Calculated properties

Formula  Case  Method  Remark  E$_{FS}$ relative to isolated neutral passivated site + H$_2$O(g) [eV]
SiO2 on Si(001)  Si dangling bond (backed by three Si, a centre of the Pb family) near the interface, 0.9 Å into the Si from interface 1, total charge 0, reaction: Si-Cl + H2O → Si-OH + HCl  HSE06  one path at one site in one model; the products have a lower arrangement; not checked against measurements  1.62
threefold-coordinated Si atom bonded to two Si and one O, close to the HfO$_2$/Si(001) interface  0.6 Å into the Si from interface 2, the lower (001) face of Si against HfO2, total charge 0, reaction: among the atoms of Si-F + H2O, a step that breaks Si-F, Hf-O, O-Hf, Hf-O and O-H and forms Si-O, O-Hf, O-H, Hf-F and Hf-O  r2SCAN+rVV10  one path at one site in one model; an end point may not be fully relaxed; the products have a lower arrangement; not checked against measurements  0.11